Calculated properties

Within HSE06-D3(BJ)//r2SCAN+rVV10, the etch step (*N)SiF3 + COF2(g) → *N(COF) + SiF4(g) (COF2 breaking the last Si-N back bond; once the site has reacted with 2 HF) on a-Si3N4 with coverages of 4.3 nm⁻² for F and 4.3 nm⁻² for NH (reaction site: Si, initial bonds to F: 1.57, 1.58 and 1.58 Å, to N: 1.67 Å, bond broken: 1.67 Å, cell area: 1.16 nm²) (remark: r2SCAN+rVV10 missed its lab check on barriers; its edge-sharing tetrahedra may be unusually reactive; one patch of a glass that a learned potential made; one site of one small amorphous model; the surface is metastable, as it has a lower form) is found to have an activation barrier (from the adsorbed state) of 2.32 eV, a transition-state energy (relative to the separated reactants) of 1.91 eV and a reverse barrier (from the adsorbed products) of 3.10 eV.